DFT results

MACE-MPA-0 (machine-learned potential) gives tetragonal Nb2Si2TiZr in I4mm an elastic stiffness constant C44 of 79.39 GPa and a Hill-averaged Poisson ratio of 0.307.